Calculated properties

Si2CGe in R3m, neutral carbon antisite on the germanium site (CGe), pure-element reservoirs, 28-atom supercell; PBE+D3(BJ) (remark: doubtful: it includes the strain energy of another functional's geometry); formation energy: -0.99 eV
GeSiO4 in P21, (001) surface, 14.3 Å film; GGA-PBE; electron affinity: 5.48 eV
SnPtS4 in C2/m, isolated sheet, 1 monolayer; GGA-PBEsol; electron affinity: 4.99 eV
InGaAl2N4 in Cm, neutral gallium interstitial (Ga(i)), pure-element reservoirs, 32-atom supercell; optB88-vdW (remark: doubtful: it includes the strain energy of another functional's geometry); formation energy: 6.27 eV
(100)-oriented ordered Ta0.5Nb0.5Te4 surface in P422, 19.4 Å thick layer; CHGNet 0.3.0 (machine-learned potential); surface energy: 0.00 J/m²
Pt2CuAl6 in P-3m1; GGA-PBEsol; formation energy: -0.63 eV per atom
(0001)-oriented C40 TaSi2 surface, 8.8 Å thick layer; GGA-PBE; work function: 4.22 eV; vs measured: TaSi2 (P6222): work function = 4.71 eV (298 K)
(110)-oriented RuRhCo2 surface in P4/mmm, 7.4 Å thick layer; GGA-PBE; mean distance to the nearest neighbour: 2.501 Å; distance between the film's outermost nuclei: 5.620 Å; shortest distance between two atoms: 2.486 Å
(11-20)-oriented wurtzite MgO surface, 8.3 Å thick layer; HSE06 hybrid DFT; ionization energy: 6.66 eV; vs measured: MgO (Fm-3m): ionisation energy = 6.7 eV (MIES)
(11-20)-oriented CdZnSeTe surface in R3m, 8.6 Å thick layer; PET-OMat-S (machine-learned potential); surface energy: 0.24 J/m²
L12 LaPb3 in Pm-3m; GGA-PBE; lattice constant a: 4.980 Å; density: 10.22 g/cm³; mean distance to the nearest neighbour: 3.521 Å; shortest distance between two atoms: 3.521 Å; vs measured: a = 4.89 Å (L1_2)
ordered Mg0.5Cd0.5O in P3m1; r2SCAN meta-GGA (remark: doubtful: it includes the strain energy of another functional's geometry); energy of mixing from CdO and MgO in the P63mc structure: 52.34 meV/atom
FeCo in Pm-3m; r2SCAN meta-GGA (remark: doubtful); density of states within about 0.4 eV of the Fermi level: 0.389 states/eV per atom; spin polarisation near the Fermi level: -34.51 %
(010)-oriented In3AlP2As2 surface in Cm, 6.2 Å thick layer; GGA-PBEsol; electron affinity: 4.76 eV
(10-10)-oriented YF3 surface in P-3m1, 13.6 Å thick layer; GGA-PBE; theoretical band gap: 7.17 eV
NiCu3 in Pmmm; GGA-PBEsol; mean Fermi velocity: 4.790 10⁵ m/s